gas-phase reaction HCHO → CO + H2 by ωB97M-V//PBE0-D3(BJ) (remark: not checked against measurements) -> reaction enthalpy Δ_rH at T = 298 K 0.8 kJ/mol
elemental silicon-I, substitutional Ag dopant (Ag(Si)), spin state with total moment 2 μB for defect charge +1 and 1 μB for defect charge 0 by HSE06 hybrid DFT (remark: the spin is unsure; such values missed their lab check) -> spectral width of the emission at T = 0 K (e⁻ capture, initial q = +1) 0.09 eV
gaseous As(iBu)Cl2 by PBE0-D3(BJ) -> central-atom-to-ligand As-C distance 1.962 Å, central-atom-to-ligand As-Cl distance 2.185 Å, intrinsic atomic orbital partial charge on the central arsenic 0.73 e, QTAIM charge on the central As 1.19 e
clean Si(001)-(2×1) with a single subsurface Sb dopant atom just under the site, reaction GeH4(g) → GeH3* + H* (dissociative adsorption) at the two atoms of one dimer (bare Si and bare Si), surface supercell of 2.36 nm² by rev-vdW-DF2//r2SCAN+rVV10 (remark: r2SCAN+rVV10 missed its lab check on barriers; a barrierless path may exist) -> activation barrier from the adsorbed state 0.42 eV, energy of the transition state above the separated reactants 0.07 eV, E_a,rev 2.01 eV